| Compound | Space group | Functional | net spin moment [μ_B/atom] |
|---|---|---|---|
| orthorhombic KNN | #26 | r2SCAN | 0.00 |
| Bi2InSe4Cl | C2/m | r2SCAN+rVV10 | 0.00 |
| tetragonal intermetallic LaZn2Sn2 | #139 | r2SCAN | 0.00 |
| trigonal BaAg2S2 (barium silver sulfide) | #164 | optB86b-vdW | 0.00 |
| Y3Cu3Sb4 | I-43d | r2SCAN | 0.00 |
| Zr3Sb | I-4 | r2SCAN | 0.00 |
| rhombohedral Be2AlF7 (beryllium aluminum fluoride) | #148 | r2SCAN+rVV10 | 0.00 |
| monoclinic Br1 Cs2 I5 | #11 | r2SCAN+rVV10 | 0.00 |
| cubic intermetallic V2WOs | #225 | r2SCAN | 0.00 |
| tetragonal zinc cyanamide | #131 | PBEsol | 0.00 |
| orthorhombic intermetallic BaPdBi | #62 | r2SCAN+rVV10 | 0.00 |
| C40 niobium disilicide | - | r2SCAN+rVV10 | 0.00 |
| monoclinic Pb3Bi2O3 (lead bismuth oxide) | #11 | rev-vdW-DF2 | 0.00 |
| rhombohedral Cd3 Ge4 Te7 | #146 | r2SCAN+rVV10 | 0.00 |
| orthorhombic RbAc2CuSe4 (rubidium actinium copper selenide) | #63 | r2SCAN | 0.00 |
| hexagonal CsPd5TlTe2 (cesium palladium thallium telluride) | #187 | r2SCAN+rVV10 | 0.00 |
| monoclinic C2 O2 Rb1 | #12 | r2SCAN | 0.00 |
| monoclinic Cl2 F1 Ge1 K1 | #11 | r2SCAN+rVV10 | 0.00 |
| monoclinic strontium orthotellurate | #14 | r2SCAN | 0.00 |
| trigonal Ga7Zr3N9 (gallium zirconium nitride) | #156 | r2SCAN | 0.00 |
| triclinic C6H6N4 | #2 | HSE06+D3 | 0.00 |
| monoclinic BaBi2O4 (barium bismuth oxide) | #12 | r2SCAN | 0.00 |
| trigonal intermetallic LiAg2 | #164 | optB86b-vdW | 0.00 |
| SrPbSeS | R3m | r2SCAN+rVV10 | 0.00 |